HSE06 (relaxed in HSE06) run on interstitial O in amorphous Ga-Zn-O with an Ga/Zn atomic ratio of 2/1, at a site where it rests at charge 0 as a peroxide ion, with O bonded to Ga at 1.89 Å, Zn at 2.22 Å, and O bonded to Ga at 1.86 Å, Zn at 2.05 Å (remark: a learned potential made the glass; not checked against measurements, and a related check on crystals missed; the RPA puts such levels lower in energy; one site in one model) finished: E_CBM - E(0/2-) = 1.68 eV
HSE06 (relaxed in HSE06) + transition-state theory with r2SCAN prefactors run on interstitial H in amorphous In-Ga-Zn oxide (In:Ga:Zn = 5:1:6), 162-atom sample no. 6 (remark: a learned potential made the glass; the activation energy is too high, to judge by measurements) finished: log10 D (cm²/s) at 100 °C, q = +1 = -15.8, log10 D (cm²/s) at 200 °C, q = +1 = -12.6, log10 D (cm²/s) at 300 °C, q = +1 = -10.6, log10 D (cm²/s) at 400 °C, q = +1 = -9.2
transition-state theory on ωB97M-V//r2SCAN+rVV10 run on amorphous Al2O3 surface bearing 7.2 OH groups per nm², reaction O-H* + AlMe3 → O-AlMe2* + CH4 (AlMe3 = trimethylaluminium), 1.11 nm² cell, gas at 10 Pa (remark: r2SCAN+rVV10 missed its lab check on sticking probabilities; a lower path may exist; includes a surface proton's move; one patch of a glass that a learned potential made; the slab has a lower form) finished: log10(net TOF / s⁻¹) at 150 °C, without competing reactions = 4.5, log10(net TOF / s⁻¹) at 250 °C, without competing reactions = 4.4, log10(net TOF / s⁻¹) at 350 °C, without competing reactions = 4.4, log10(net TOF / s⁻¹) at 450 °C, without competing reactions = 4.4
r2SCAN+rVV10 run on one Re atom on free-standing monolayer 1H-MoS2 with a vacancy of one Mo and all its six S neighbours (remark: this method missed its lab check; includes a lasting relaxation of the sheet; the empty opening is metastable; a lower state that displaces an atom of the sheet isn't counted) finished: formation energy at the most stable site, referenced to bulk Re = 0.14 eV, energy of the most strongly bound site measured from the adatom state on the pristine sheet = -6.13 eV
PBEsol + harmonic transition-state theory on rescaled r2SCAN geometries and vibrations run on titanium aluminide (No. 123), interstitial S diffusion, in the slowest direction, within the (001) plane (remark: not checked against measurements; run without spin, though r2SCAN would give the crystal moments; most of the impurity would be trapped at vacancies, so a measured diffusivity would be lower) finished: log10 of the diffusion coefficient in m²/s at 100 °C = -31.9, log10 of the diffusion coefficient in m²/s at 400 °C = -20.2, log10 of the diffusion coefficient in m²/s at 800 °C = -14.8, diffusion activation energy Q (from the slope of the Arrhenius plot at 400 °C) = 1.95 eV, log10 of the diffusion pre-exponential factor D0 (m²/s) at 400 °C = -5.6
r²SCAN run on niobium carbide (No. 225), cobalt impurity atoms dissolved, rich limits set by the pure elements or spontaneous vacancies, ignoring other compounds (remark: not checked against measurements; this route is in doubt) finished: Nb-rich equilibrium activation enthalpy of interstitial diffusion, with its most stable site as the zero of energy = 4.00 eV, C-rich equilibrium activation enthalpy of interstitial diffusion, with its most stable site as the zero of energy = 4.06 eV
HSE06 + Boltzmann transport with a constant mean free path run on ScCu2 (I4/mmm), r2SCAN structure (remark: not checked against measurements) finished: Δρ⊥/ρ0 (orbital, averaged over three axes, Bλ = 100 T·nm) = 0.45 %, Δρ⊥/ρ0 (orbital, averaged over three axes, Bλ = 1000 T·nm) = 18 %, orbital magnetoresistance with field parallel to current (average of three axes, B times mean free path = 100 T nm) = 0.20 %, orbital magnetoresistance with field parallel to current (average of three axes, B times mean free path = 1000 T nm) = 9.9 %
ωB97M-V//ωB97X-D3(BJ) run on gaseous In(OiPr)2, name: diisopropoxoindium (remark: not checked against measurements) finished: VIE = 7.82 eV, vertical EA = 1.89 eV, EA_ad = 2.63 eV, anion VDE = 3.09 eV
rev-vdW-DF2//r2SCAN+rVV10 run on methylated a-SiO2 (SiOCH model) with 2.8 Si-CH3 and 1.4 OH per nm², reaction O-H* + AlEt3 → O-AlEt2* + C2H6 (AlEt3 = triethylaluminium) at a full inhibitor layer of (dimethylamino)trimethylsilane (bound by SiMe3(NMe2) + H* → SiC3H9* + C2H7N; 0.7 per nm²), 1.45 nm² cell (remark: not checked against measurements; one patch of a glass that a learned potential made; the slab may have a lower form) finished: apparent activation energy relative to the separated reactants = 0.57 eV, ETS − EIS, with the adsorbed state as initial state (IS) = 1.23 eV, ΔE‡ shift of the TS level by the inhibitor (inhibited − uninhibited, best site on each) = 1.25 eV, reaction energy before product desorption, relative to the separated reactants = -1.57 eV, reaction energy from the separated reactants to the separated products = -1.27 eV
LAK run on BiNi2Y5 (No. 140), r2SCAN structure finished: ballistic conductance per unit area across the (001) plane = 0.239 ×10¹⁵ S/m², ballistic conductance per unit area across the (100) plane = 0.247 ×10¹⁵ S/m², ballistic conductance per unit area across the (110) plane = 0.236 ×10¹⁵ S/m², ballistic conductance per unit area across the (101) plane = 0.253 ×10¹⁵ S/m², ballistic conductance per unit area across the (111) plane = 0.243 ×10¹⁵ S/m²
ωB97X-D3(BJ) run on gaseous SO2H2⁺, doublet, cation of: dihydridodioxosulfur (remark: the ion is at best metastable) finished: O–S–O angle = 124 deg
ωB97X-D3(BJ) run on reactant complex (RC) for the ligand-exchange reaction RhCl(CO)2 + BH3 → RhH(CO)2 + BH2Cl in the gas phase, singlet finished: entropy minus the summed entropies of the isolated reactants, all at 1 bar and 298 K = -148.2 J/(mol K), r_Rh–B (extra reactant–reactant bond) = 2.03 Å, Mayer bond index of the additional Rh–B bond joining the two reactants = 0.88, Hirshfeld fragment charge (first reactant) = 0.15 e